Computed values

Task: estimate the r2SCAN+rVV10 result for β-HfNBr in R-3m (remark: without LO-TO splitting).
Answer: highest phonon wavenumber at q = 0 (without LO–TO splitting) 615 1/cm

Task: estimate the HSE06 result for KAcS2 in Fd-3m.
Answer: calculated E_g (direct) 3.56 eV

Task: estimate the r2SCAN+rVV10 result for ZrSe3 in Cmcm.
Answer: volumetric mass density 5.57 g/cm3 and cohesive energy per atom 4.76 eV/atom

Q: What does r²SCAN give for CaSiF6 in R3m?
A: The formation energy from the elements is -3.67 eV/atom.
Experimentally, CaSiF6 (tetragonal) has a formation enthalpy of -2824 kJ/mol (298.15 K).

Task: estimate the r2SCAN+rVV10 result for NeIn in P-3m1.
Answer: volumetric mass density 4.55 g/cm3, decomposition energy ΔE_d (compound minus competing phases) 83 meV/atom, cohesive energy per atom 1.28 eV/atom and total DOS at the Fermi energy 0.20 per eV per atom

Q: What does r²SCAN give for layered LiTiO2 in R-3m?
A: The cell volume per atom is 9.1 Å³ per atom.

Task: estimate the r2SCAN, from the optical spectrum result for BaPdP in P-6m2 (wavelength: 633, thickness: 10).
Answer: ħω_p (Drude) 4.44 eV

Q: What does HSE06 give for KMn2AsSe in I4mm?
A: The calculated E_g (direct) is 1.97 eV.

Task: estimate the linear response in PBEsol result for InPb in I41/amd.
Answer: electron-phonon coupling parameter λ_el-ph 1.16

Q: What does r²SCAN give for LiV2TcO9 in P4/n?
A: The formation energy from the elements is -2.12 eV/atom.

Task: estimate the HSE06 with spin-orbit coupling result for PbPoO3 in P41.
Answer: energy gap E_g from the HSE06 hybrid functional with spin–orbit interaction 2.71 eV, VB-edge spin splitting Δ_v from HSE06 97 meV, Rashba parameter at the valence band maximum (HSE06) 0.51 eV Å, HSE06 share of the spin texture along one axis near the VBM 98 %, overall uniaxial spin fraction at the valence band maximum in HSE06 50 % and HSE06 spin splitting at the conduction band minimum 160 meV

Task: estimate the PBEsol result for Li2PtF in R-3m.
Answer: room-temperature resistivity 7.0 micro-ohm cm